Calculated properties

1. gas-phase dissociative ionization e⁻ + Ge(NMe2)3 → Ge(NMe2)2 + NMe2⁺ (rearranged) + 2 e⁻: r2SCAN-D4//ωB97X-D3(BJ) (remark: not checked against measurements) 0 K thermochemical threshold energy 7.03 eV
2. amorphous InGaZnO_x (In/Ga/Zn molar ratio 10/1/1), In atom (bonded to 5 O; to 6 O without the defect; 2.18 Å from the defect) at an O vacancy (charge 0; the missing O was bonded to 3 In and 1 Ga; nearest metals Ga at 1.5 Å, In at 2.2 Å, In at 2.2 Å, In at 2.8 Å and In at 3.6 Å): r2SCAN (remark: not checked against measurements; a learned potential made the glass; the structure isn't a minimum in HSE06; includes a lasting rearrangement of the glass; with the core hole its sign may differ) initial-state In 1s core-level binding energy shift relative to the In average in the defect-free film 0.13 eV, initial-state In 1s core-level binding energy shift relative to the same atom in the defect-free structure 0.35 eV
3. H-covered AlN(000-1), reaction NH2(g) + H* → NH3(g) (abstraction by a radical) at a surface N atom, H atop 3 of 4 outermost atoms, 1.00 nm² lateral cell: r2SCAN+rVV10 change in zero-point energy from the adsorbed initial state to the transition state -0.16 eV, zero-point correction to ETS − E(separated reactants) -0.02 eV, zero-point energy correction to the adsorption energy before reaction 0.14 eV, ZPE(separated products) − ZPE(separated reactants) 0.10 eV
4. ZrSiO4 (space group I41/amd), Rh substitutional on Zr (RhZr): HSE06 distance between Rh and its nearest neighbor O in the +3 charge state 1.88 angstrom, off-center distance of the Rh dopant, charge state +3 0.50 angstrom, distance between Rh and its nearest neighbor O in the +1 charge state 1.97 angstrom, off-center distance of the Rh dopant, charge state +1 0.36 angstrom, distance between Rh and its nearest neighbor O in the 0 charge state 1.93 angstrom, off-center distance of the Rh dopant, charge state 0 0.48 angstrom
5. the gas-phase ligand exchange MoH(O)2I + SiH4 → MoH2(O)2 + SiH3I: PW6B95-D3(BJ)//ωB97X-D3(BJ) (remark: not checked against measurements; the saddle lies below the separated products) activation enthalpy at 298 K relative to the separated reactants on the singlet surface 73.8 kJ/mol
6. gaseous MoO2(NH2)Cl: ωB97X-D3(BJ) μ 3.86 D
7. ZrO2 + 3.12 at.% Be (cation basis), orthorhombic Pbca, antipolar, with 1.56% of O sites empty to balance the dopant charge, lattice-matched to the polar phase's (001) plane under -2% biaxial strain, own minimum-energy orientation, cation disorder from a single Zr31BeO63 SQS: PBEsol (remark: not checked against measurements) energy difference from the polar Pca2_1 film, E − E_film(Pca2_1) -40.4 meV per formula unit
8. sinoite (Si2N2O), P–H complex (P_Si–H_i), ground-state configuration in each charge state: DD-r2SCAN (remark: not checked against measurements) lowest eigenvalue of the elastic dipole tensor in charge state 0 (positive for lattice expansion) -6.3 eV, middle principal value of the elastic dipole tensor Pij at q = 0 (positive = expands the crystal) -2.3 eV, maximum eigenvalue of the elastic dipole tensor Pij for q = 0 (positive = expansive) 3.1 eV
9. GaAlAs2 (P-4m2) at a substitutional C doping level of 1.4×10²¹/cm³ (6.25% of As positions), neutral dopants arranged periodically in an ordered alloy, fixed undoped r2SCAN cell, without spin-orbit interaction: r2SCAN (remark: not checked against measurements) penetration of the Fermi level into the valence band 0.259 eV, conduction band edge energy measured from the Fermi level 1.644 eV
10. 0.5 ML O(3-fold hollow)/Mo(110)-(2×1), surface Mo atom (bonded to 2 O and 10 Mo, and to C of the adsorbate; 1.1 Å below the adsorbate-free surface's top heavy atom) beside the adsorbed product of the step InMe3 → InMe2* + Me*, at a coverage of 0.89/nm²: r2SCAN on r2SCAN+rVV10 geometries (remark: the product may have lower forms) Bader effective charge of molybdenum in the ground state 0.70 e, net Bader charge of the core-ionized molybdenum atom, core-hole charge included 0.24 e
11. amorphous In-Ga-Zn oxide (In:Ga:Zn = 3:2:1), Ga atom (bonded to 4 O; 2.60 Å from the defect) at an O vacancy (charge 0; the missing O was bonded to 1 In, 1 Ga and 1 Zn; nearest metals Zn at 2.1 Å, In at 2.3 Å, Ga at 2.5 Å, Ga at 2.6 Å and Zn at 3.2 Å): LAK on r2SCAN geometries (remark: such values missed their lab check; a learned potential made the glass) C_Q (e²qQ/h) of ⁷¹Ga -25.0 MHz
12. α-cristobalite SiO2(101) with 4.9 single silanols per nm², then modified (OH replaced by Cl: 1.2 per nm²), recoil ejection of Si from the surface, one trajectory with 30.48 eV imparted along the outward normal to Si lying 2.77 Å below the uppermost atom and held to the surface by 4 Si-O bonds, 1.63 nm² surface cell at 0 K: r2SCAN molecular dynamics maximum restoring force on the Si atom 11.23 eV/Å, Si rise at F_max 0.54 angstrom, polar angle of the outgoing velocity as the Si comes free 23 °, tangential kinetic energy of the silicon atom as it breaks free of the surface 0.41 eV, total kinetic energy of the slab atoms at the moment the Si comes clear 4.43 eV, maximum substrate atom displacement at the moment of Si escape 2.09 angstrom